otherwise bare GaSb(110), reaction H2(g) + CH3* → H* + CH4(g) (exchange with a surface group; the molecule's H atom bonds to the surface group's C atom, and the rest of the molecule stays on the surface) at a surface Ga atom, H on an adjacent Sb, 1.58 nm² surface cell | rev-vdW-DF2//r2SCAN+rVV10 (remark: not checked against measurements) | surface reaction barrier from the adsorbed reactant, E_act 1.44 eV | energy of the transition state above the separated reactants 1.38 eV | reverse activation energy from the adsorbed products 1.62 eV | overall reaction barrier, maximum energy rise from any state to a subsequent state, including product desorption 1.44 eV
N vacancy decorated with 2 F atoms in the interfacial region of SiO2 on the polar faces of Al0.25Ga0.75N, in Al0.25Ga0.75N, 1.3 Å from the metal-polar Al0.25Ga0.75N(0001)/SiO2 interface (no. 1) | HSE06 (remark: one site in one model; its depth differs with its charge) | net spin moment of the cell at charge -3 0.00 μB
OH/H-terminated GaN(10-10) (one OH per surface Ga, one H per surface N), etch step *Ga + *OH + HF(g) + NH3(g) → *Ga-F + H2O(g) + NH3(g) (HF turning OH into H2O, with NH3 as the proton's relay), periodic slab with a lateral area of 0.99 nm² | rev-vdW-DF2//r2SCAN+rVV10 (remark: not checked against measurements; a higher saddle may lie on the way; the saddle covers only a later part of the step) | ΔE‡ relative to the initial state of the path 0.37 eV | ΔETS vs. isolated reactants -1.11 eV | effective barrier (largest energy rise from an earlier to a later state along the pathway, including desorption) 1.25 eV
a single Zr adatom at a B step (with a triangular microfacet) of Ir(111) | transition-state theory on PBEsol with r2SCAN+rVV10's prefactor (remark: the same calculation in r2SCAN+rVV10 missed its lab check on barriers; the prefactor is assumed, and may be tenfold off) | kex,down per path (T = 25 °C) 0.12 s⁻¹ | kex,down per path (T = 100 °C) 57 s⁻¹ | kex,down per path (T = 250 °C) 64000 s⁻¹ | kex,down per path (T = 400 °C) 3.2e+06 s⁻¹
amorphous In-Ga oxide (In:Ga = 1:1), O atom (bonded to 4 Ga; 2.57 Å from the defect) at an O vacancy with one H 3.7 Å away (charge -1; as H on metal; the missing O was bonded to 1 In and 2 Ga; the metals nearest to the vacant site are In at 1.5 Å, In at 2.0 Å, In at 2.4 Å, In at 3.3 Å and Ga at 3.3 Å) | r²SCAN (remark: not checked against measurements; a learned potential made the glass; it may ionize in a larger cell; metals trap two of the electrons, and in HSE06 such forms are almost never as stable as charge +1; without the cell's charged background, about 0.2 eV higher per unit of positive charge; with the core hole its sign may differ) | O 1s binding energy shift in the initial-state approximation, relative to the O mean in the pristine film 0.44 eV | O 1s binding energy shift in the initial-state approximation, relative to the same atom without the defect -0.12 eV
shorted FeCAP made of (001)-oriented Pca21 Hf0.5Zr0.5O2 and (100)-oriented, oxygen-terminated RuO2 electrodes, 8 cation planes thick, ordered alloy, rutile RuO2 strained to fit the film, abrupt single-domain model, polarization counted from cubic fluorite, with 1/2 N added for each outermost cation at its top interface, at the bottom electrode | RPBE on r2SCAN+rVV10 geometries (remark: the same calculation in r2SCAN+rVV10 missed its lab check; sensitive to spin; includes any change in the interface's bonding) | ΔφBn on switching P from pointing toward the electrode to pointing away from it 1.50 eV
monoclinic hafnia (P2_1/c, monoclinic), defect pair of substitutional Ti on the Hf site and N in an interstitial position, spin magnetic moments of 1 and 0 μB in charge states +2 and +1, respectively | DD-r2SCAN (remark: a lower electronic state was found; such values missed their lab check) | reorganisation energy λ for q = +2, starting at the q = +1 equilibrium geometry 1.92 eV | Huang–Rhys factor in charge state +2, starting from the geometry of charge state +1 43 | ħΩ (charge +2, +2/+1 configuration coordinate) 41 meV | reorganisation energy λ for q = +1, starting at the q = +2 equilibrium geometry 2.35 eV | Huang–Rhys factor in charge state +1, starting from the geometry of charge state +2 37 | ħΩ (charge +1, +2/+1 configuration coordinate) 62 meV
wurtzite zinc(II) oxide, substitutional P on the O site, net magnetization 0 μB (q = +3), 1 μB (q = +2), metastable geometry for q = +3 | HISS (remark: the same atoms are lower as another defect; a lower electronic state was found; it has rearranged away from the named sites; one charge is never the lowest (negative U); one vibration describes it poorly; such values missed their lab check) | Huang–Rhys factor in charge state +3, starting from the geometry of charge state +2 60 | ħΩ (charge +3, +3/+2 configuration coordinate) 45 meV | ħΩ (charge +2, +3/+2 configuration coordinate) 28 meV
GeS2 glass, one triplet O2 molecule, at one cell's bottleneck, in a ring of 9 Ge and 9 S atoms, centred 2.48 Å from the nearest atom of the undisturbed glass, closest contact O to S 3.00 Å | r2SCAN+rVV10 (remark: a learned potential made the glass; the search can miss sites where the gas takes an electron or reacts; the top is approximate, as no saddle converged) | diffusion jump length λ 8.0 Å | maximum host-atom displacement between the endpoints of the migration step 0.1 Å | energy barrier for that single jump from its higher-energy side at coarser settings 0.35 eV | hopping barrier for that one jump from its deeper minimum, using coarser settings 0.39 eV
gaseous Bi(OMe), name: methoxobismuth | binary-encounter-Bethe (BEB) theory on G0W0 levels//ωB97X-D3(BJ) (remark: not checked against measurements) | total electron-impact ionization cross section Q_ion(50 eV) 9.81 Å² | total electron-impact ionization cross section Q_ion(70 eV) 10.0 Å² | total electron-impact ionization cross section Q_ion(100 eV) 9.50 Å² | total electron-impact ionization cross section Q_ion(200 eV) 7.31 Å² | total electron-impact ionization cross section Q_ion(500 eV) 4.20 Å² | total electron-impact ionization cross section Q_ion(1000 eV) 2.53 Å²
tungsten carbide (WC) (P-6m2, hexagonal), vacancy-mediated migration of Cd, occupying the W lattice site, associated with a missing W atom | RPBE on r2SCAN geometries (remark: the same calculation in r2SCAN missed its lab check) | Ea for diffusion at constant cv 3.18 eV
the reaction CH3CH2OH* → CH2CH2OH* + H* on Ru(0001) precovered with 1.3 dmbd per nm², 1.59 nm² cell, dmbd: 2,3-dimethylbutadiene | RPBE//rev-vdW-DF2 (remark: not checked against measurements) | surface reaction energy ΔE, each adsorbate in its own cell 0.19 eV